Computed values

[r2SCAN] In2NZr4 [I4_1/amd], (001) slab, 13.8 Å film: mean nearest-neighbour distance = 2.488 angstrom, slab thickness between the outermost nuclei = 11.60 angstrom, shortest interatomic distance = 2.204 angstrom
[HSE06+D3] Br2FY [Immm], two-dimensional structure, 3 layers: mean nearest-neighbour distance = 2.482 angstrom, height difference Δz between the highest and lowest atoms = 17.34 angstrom, mean spacing of neighbouring layers = 6.753 angstrom
[r2SCAN] CsPdTe [C2/m], (010) slab, 9.1 Å film: mean nearest-neighbour distance = 2.907 angstrom, slab thickness between the outermost nuclei = 7.638 angstrom, shortest interatomic distance = 2.531 angstrom
[PBEsol] BaGe2Mn2 [I4/mmm], (101) slab, 11.5 Å film: mean nearest-neighbour distance = 2.555 angstrom, slab thickness between the outermost nuclei = 10.35 angstrom, shortest interatomic distance = 2.323 angstrom
[r2SCAN] C2InSSc4 [P-6m2], (11-20) slab, 8.4 Å film: mean nearest-neighbour distance = 2.335 angstrom, slab thickness between the outermost nuclei = 7.565 angstrom, shortest interatomic distance = 2.108 angstrom
[r2SCAN] Cu8In [I4/mmm], (100) slab, 3.9 Å film: mean nearest-neighbour distance = 2.445 angstrom, slab thickness between the outermost nuclei = 2.432 angstrom, shortest interatomic distance = 2.370 angstrom
[PBEsol] GeIrLa2, film, in (100) orientation,, about 11 Å thick (on the ordered crystal's own axes), with Y for the outermost La: mean nearest-neighbour distance = 2.791 angstrom, height difference Δz between the highest and lowest atoms = 9.236 angstrom, minimum distance d_min from a substitution site to any atom in the rest of the slab = 2.839 angstrom
[HSE06+D3] As2S2Se [P2_1/c], two-dimensional structure, 2 layers: mean nearest-neighbour distance = 2.277 angstrom, height difference Δz between the highest and lowest atoms = 8.100 angstrom, mean spacing of neighbouring layers = 4.702 angstrom
[r2SCAN] Nb2Co3Ag [Ama2], (010) surface, 8.3 Å film: mean nearest-neighbour distance = 2.399 angstrom, slab thickness between the outermost nuclei = 7.064 angstrom, shortest interatomic distance = 2.306 angstrom
[HSE06] K3BAs2 [C2/c], (110) surface, 19.0 Å film: mean nearest-neighbour distance = 2.520 angstrom, slab thickness between the outermost nuclei = 17.42 angstrom, shortest interatomic distance = 1.861 angstrom
[r2SCAN] BaGaPt [P4/nmm], (100) slab, 6.9 Å film: mean nearest-neighbour distance = 2.760 angstrom, slab thickness between the outermost nuclei = 4.951 angstrom, shortest interatomic distance = 2.479 angstrom
[r2SCAN] Al2Cu4ScTi [I4_1/amd], (110) slab, 6.4 Å film: mean nearest-neighbour distance = 2.553 angstrom, slab thickness between the outermost nuclei = 4.885 angstrom, shortest interatomic distance = 2.529 angstrom
[HSE06] CdMgTe3Zn [Imm2], (010) slab, 4.5 Å film: mean nearest-neighbour distance = 2.667 angstrom, slab thickness between the outermost nuclei = 2.974 angstrom, shortest interatomic distance = 2.574 angstrom
[HSE06] B1 SSr, (110) slab, 4.2 Å film: mean nearest-neighbour distance = 2.799 angstrom, slab thickness between the outermost nuclei = 2.003 angstrom, shortest interatomic distance = 2.799 angstrom
[PBEsol] CRb [Pnma], (010) slab, 9.4 Å film: mean nearest-neighbour distance = 2.133 angstrom, slab thickness between the outermost nuclei = 7.983 angstrom, shortest interatomic distance = 1.265 angstrom
[r2SCAN] Al6Ir5Rh [Cmmm], (010) slab, 6.3 Å film: mean nearest-neighbour distance = 2.552 angstrom, slab thickness between the outermost nuclei = 4.370 angstrom, shortest interatomic distance = 2.509 angstrom
[r2SCAN] BaNbRhO6 [P312], (11-20) surface, 7.9 Å film: mean nearest-neighbour distance = 1.932 angstrom, slab thickness between the outermost nuclei = 7.779 angstrom, shortest interatomic distance = 1.707 angstrom
[r2SCAN] Ca4S3 [R-3m], (10-11) slab, 10.2 Å film: mean nearest-neighbour distance = 2.699 angstrom, slab thickness between the outermost nuclei = 9.764 angstrom, shortest interatomic distance = 2.565 angstrom
[HSE06] AlSiO3 [P-31m], (10-10) surface, 16.4 Å film: mean nearest-neighbour distance = 1.699 angstrom, slab thickness between the outermost nuclei = 14.98 angstrom, shortest interatomic distance = 1.643 angstrom
[r2SCAN] Al3CuRu2 [P4/mmm], (110) slab, 8.6 Å film: mean nearest-neighbour distance = 2.521 angstrom, slab thickness between the outermost nuclei = 6.553 angstrom, shortest interatomic distance = 2.453 angstrom
[HSE06+D3] BiSiTe3 [P-31m], two-dimensional structure, 1 layer: mean nearest-neighbour distance = 2.599 angstrom, height difference Δz between the highest and lowest atoms = 3.968 angstrom, cell parameter a = 7.271 angstrom
[PBEsol] GeRu2SiY, film, in (100) orientation,, about 8 Å thick, with Ni for the outermost Ru: mean nearest-neighbour distance = 2.397 angstrom, height difference Δz between the highest and lowest atoms = 6.325 angstrom, minimum distance d_min from a substitution site to any atom in the rest of the slab = 2.221 angstrom
[r2SCAN] IrTaZn2 [F-43m], (110) slab, 13.1 Å film: mean nearest-neighbour distance = 2.608 angstrom, slab thickness between the outermost nuclei = 12.46 angstrom, shortest interatomic distance = 2.521 angstrom
[r2SCAN] SrAuIn [Pnma], (100) surface, 7.7 Å film: mean nearest-neighbour distance = 2.919 angstrom, slab thickness between the outermost nuclei = 7.199 angstrom, shortest interatomic distance = 2.719 angstrom
[r2SCAN] ThAu2Si2 [I4/mmm], (100) surface, 8.6 Å film: mean nearest-neighbour distance = 2.609 angstrom, slab thickness between the outermost nuclei = 6.715 angstrom, shortest interatomic distance = 2.338 angstrom
[r2SCAN] GaSc3Zn2 [P4/mmm], (110) slab, 4.7 Å film: mean nearest-neighbour distance = 2.773 angstrom, slab thickness between the outermost nuclei = 2.717 angstrom, shortest interatomic distance = 2.737 angstrom
[r2SCAN] PtPd5 [C2/m], (010) surface, 4.1 Å film: mean nearest-neighbour distance = 2.669 angstrom, slab thickness between the outermost nuclei = 2.638 angstrom, shortest interatomic distance = 2.637 angstrom
[r2SCAN] TaNb2Mo5 [I4/mmm], (100) surface, 11.2 Å film: mean nearest-neighbour distance = 2.712 angstrom, slab thickness between the outermost nuclei = 8.995 angstrom, shortest interatomic distance = 2.626 angstrom
[r2SCAN] Ge2LaPd4 [P4_2/mnm], (001) slab, 5.9 Å film: mean nearest-neighbour distance = 2.571 angstrom, slab thickness between the outermost nuclei = 4.204 angstrom, shortest interatomic distance = 2.470 angstrom
[r2SCAN] CaTl3 [Pm-3m], (311) slab, 4.3 Å film: mean nearest-neighbour distance = 3.281 angstrom, slab thickness between the outermost nuclei = 3.170 angstrom, shortest interatomic distance = 3.180 angstrom
[r2SCAN] AgAlCu [P2_1/m], (010) slab, 4.4 Å film: mean nearest-neighbour distance = 2.613 angstrom, slab thickness between the outermost nuclei = 2.539 angstrom, shortest interatomic distance = 2.525 angstrom
[r2SCAN] InBiS2 [C2/m], (010) surface, 5.6 Å film: mean nearest-neighbour distance = 2.562 angstrom, slab thickness between the outermost nuclei = 4.015 angstrom, shortest interatomic distance = 2.447 angstrom